crystal & system & functional & remark & estimated final outward KE of escaped HfF$_{4}$ following a recoil of 12.35 eV [eV] & estimated final outward KE of escaped HfF$_{4}$ following a recoil of 13.13 eV [eV] & estimated final outward KE of escaped HfF$_{4}$ following a recoil of 16.38 eV [eV] & estimated final outward KE of escaped HfF$_{4}$ following a recoil of 27.3 eV [eV] \\
\hline
surface-fluorinated monoclinic HfO$_{2}$($\bar{1}$11) (F areal density 18.3 nm⁻²) & recoil ejection of HfF5 from the surface, outward-normal kick to the whole HfF$_{5}$ group incl. shared ligands, 3 Hf-O and 7 F-Hf bonds to the surface, Hf 1.78 Å below the highest atom, 1.31 nm² cell, 0 K & r2SCAN molecular dynamics & not checked against measurements & 0.74 & 1.52 & 4.69 & 12.60 \\